Formula & Symmetry & Functional & Remark & Formation energy per atom [eV atom⁻¹] \\
\hline
monoclinic Cs$_3$RbAu$_2$Sb$_2$ & Pm, no. 6 & PBEsol & - & -0.48 \\
WSn3S5Se3 & Pm & vdW-DF-cx & doubtful: it includes the strain energy of another functional's geometry & -0.43 \\
tetragonal LaTaNbAu$_2$ & I$\bar{4}$m2, no. 119 & r2SCAN & - & -0.15 \\
orthorhombic TaZr$_3$C$_2$N$_2$ & Cmmm, no. 65 & HSE06 & - & -1.38 \\
TaW4Ru & P-3m1 & r2SCAN & - & 0.00 \\
tetragonal Nb$_3$In & P4/mmm, no. 123 & PBEsol & - & -0.05 \\
Zr2TaCN & C2 & PBEsol & - & -1.09 \\
BiSbS2Te & P2/m & optB86b-vdW & - & -0.29 \\
orthorhombic LuGa$_2$N$_3$ & Imm2, no. 44 & HSE06 & - & -0.81 \\
cubic RbBaHgSb & F$\bar{4}$3m, no. 216 & LDA & - & -0.66 \\
orthorhombic In$_3$Al$_2$P$_3$As$_2$ & Imm2, no. 44 & PBEsol & - & -0.31 \\
Zr6NiGa2 & P-62m & PBEsol & - & -0.44 \\